At the B3LYP-D4/C-PCM with no outer waters level, [Hf(C2O4)2(OH)2(H2O)]2- (solvent: water) (pentagonal bipyramidal, singlet, ligand bound by 4 carboxyl O; ligand, in any protonation state: oxalate) shows a highest ν_harm of 3865 cm^-1.
According to r2SCAN on HSE06 geometries, the H_{i}-Ti_{Hf} complex in ordered Hf0.5Zr0.5O2 (Pc, no. 7) (polar orthorhombic phase, Hf and Zr in alternate (001) planes, charge -3, spin 1, about C1 symmetry, nucleus: O with 2 Zr at 2.05 to 2.33 Å, 1 H at 2.15 Å, 1 Hf at 2.17 Å and 1 Ti at 2.26 Å, 2.26 Å from the atom with the most spin) (remark: in a test radical the isotropic part was over 25% off the all-electron value) has an a_iso(¹⁷O) of 0.28 MHz and an anisotropic ¹⁷O hyperfine coupling constant b (A∥ = a + 2b) of -0.44 MHz.
According to DFT-r2SCAN, O_i near the HfO2/GaN(0001) interface (3.3 Å into the GaN from interface 1, the Ga face, (0001), of GaN against HfO2, bonded to 4 Ga at charge +2, bonded to 2 Ga + 1 N at charge 0) (remark: one site in one model; includes a wider rearrangement of the stack; the defect moves or rebonds away from this site; the same calculation in HSE06 missed its lab check) has an effective correlation energy U for defect charge q = +1 of 0.03 eV.
At the r2SCAN on r2SCAN+rVV10 geometries level, the adsorbed product of the step H2 → H* + H* (H2 dissociates at a bond to H) on clean Cu(100) surface (coverage 0.99 per nm²) (remark: the product may have lower forms) shows a work function of the adsorbate-covered surface of 4.61 eV.
At the DFT-r2SCAN level, an O vacancy in the interfacial region of orthorhombic HfO2(100) on amorphous SiO2 (1.8 Å into the orthorhombic HfO2 from interface 1, total charge 0, reaction: the O vacancy + H2 → 2 H on its cations) (remark: one path at one site in one model; an end point may not be fully relaxed; more than one step, with one saddle converged; the path dips below its end; not checked against measurements) shows a reverse activation energy of 1.56 eV.
At the DFT (LDA) level, Al-doped, O-deficient tetragonal Hf0.75Zr0.25O2 (P42/nmc) with Al on 6.25% of cation sites and compensating vacancies on 1.56% of O sites (stress-free, one quasi-random Hf23Zr7Al2O63 cell) (remark: not checked against measurements; the tetragonal cell is distorted, and is tetragonal only on average) shows a shortest lattice parameter of the pseudocubic cell of 5.008 angstrom, an intermediate-length cell edge in the pseudocubic setting of 5.011 angstrom and a long-axis lattice parameter of the pseudocubic cell of 5.103 angstrom.
At the HSE06 ΔSCF on r2SCAN+rVV10 geometries level, a surface O atom (bonded to 2 Ga, and to Al of the adsorbate; 0.4 Å above the adsorbate-free surface's top heavy atom) beside reacted AlMe3 (split into C2H6Al (on Ga and O) and CH3 (on Ga)) on adsorbate-free β-Ga2O3(010) (coverage 0.73 per nm²) (remark: its lab check passed, but had no case like this; the surface is metastable, as it has a lower form; other products may be lower) shows an O 1s binding energy (referenced to the vacuum level of the adsorbate-free surface, calibrated to one measured line) of 537.75 eV and an O 1s BE shift from the substrate signal of 1.46 eV.
At the DFT-HSE06 level, the K_{i}-C_{O} complex in α-quartz silica (P3_221, no. 154) (charge 0, spin 1/2, about C1 symmetry, nucleus: O with 2 Si at 1.61 to 1.62 Å, 2.79 Å from the atom with the most spin) shows a N_p↑ − N_p↓ in the atom's PAW sphere of 0.018 electrons.
According to r2SCAN+rVV10 with HSE06 band edges, interstitial Fe in rhombohedral Bi2Te3 (R-3m) (remark: a lower state may be missing; spin-orbit coupling matters here, and is left out; less sure for a partly filled d or f shell; a charge may not be stable; this method missed its lab check) has an ε(+2/+3) − E_v of 0.19 eV and an E_c − ε(+2/+3) of 0.65 eV.
According to r2SCAN+rVV10//rev-vdW-DF2, SiH2Cl2 on Si-terminated CoSi2(111) pre-covered with 3.4 EtCp nm⁻² (1.49 nm² cell) (remark: the same calculation in rev-vdW-DF2 missed its lab check on clean surfaces; the layer has a lower arrangement that the search missed; the clean surface's cell may differ in width) has a coverage-induced change in adsorption energy from the clean surface (positive if weaker) of -0.05 eV.
At the DFT-r2SCAN level, the (001) surface of NbP (I41md) (NbAs-type structure, 17.2 Å slab, relaxed in the 1×1 cell, cut between atomic planes 1.91 Å apart, with Nb outermost on one side and P on the other, on the side cut with Nb outermost, for the Nb atom 0.87 Å below the outermost atom) (remark: r2SCAN probably overstates the clean faces' magnetism; the clean faces are a reconstruction, which may need heat to form) shows a z − z_bulk (z along the outward surface normal) of -1.10 angstrom, a magnitude of the lateral shift from the unrelaxed bulk position of 1.67 angstrom, a partial charge from Bader analysis of 1.10 e and a closest Nb-P contact of 2.517 angstrom.
At the ωB97X-D3(BJ) level, the product complex of the gas-phase ligand exchange HfF4 + Ga(CH3)3 → Hf(CH3)F3 + Ga(CH3)2F (singlet) shows a ΔS with respect to the free reactants at 298 K and 1 bar of -154.5 J/(mol K), a r(F–Ga) for the extra bond linking the two reactants of 1.98 angstrom, a MBO of the extra F–Ga bond between the two reactants of 0.40 and a Hirshfeld fragment charge (first reactant) of -0.16 e.
According to DFT-HSE06, the P_{C}-Be_{Si} complex in 4H-silicon carbide (in its lowest form at each charge) (remark: the spin is unsure; a charge isn't stable at this strain; not checked against measurements) has a ΔE_form (+2% biaxial strain, (001) plane, q = +1, E_F at VBM) of -178 meV.
At the r2SCAN+rVV10 level, the band of the symmetric C-H stretch of CH3 bonded to N (2 modes per cell) at the reacting site after the step SiMe3(NMe2) → SiMe3* + NMe2* on clean Au(111) surface (1.2 nm² cell) (remark: not checked against measurements; the real surface's full reconstruction is left out; the product may have lower forms) shows an I_IR per cell (E ⊥ surface) of 24 km/mol.
At the DFT-r2SCAN level, polar orthorhombic (Pca21) ZrO2 with Al on 3.12% of the cation sites and V on 3.12% of the cation sites (stress-free, one quasi-random Zr30AlVO64 cell, uniform polarization reversal with the polar and spacer layers swapping roles) (remark: the same calculation in r2SCAN+rVV10 missed its lab check; real films switch at far lower fields) shows an intrinsic E_c from the steepest slope of the path (forward) of 6.0 MV/cm and an intrinsic coercive field from the maximum slope of the switching path, backward of 6.1 MV/cm.
At the rev-vdW-DF2 level, atomic O overlayer on the Si-Ti co-terminated (0001) face of Ti5Si3 (1.44 nm² cell) (remark: the program warned about an electronic state; a lone adsorbate has a lower form) shows a φ (coverage 0.7 nm⁻²) of 4.51 eV.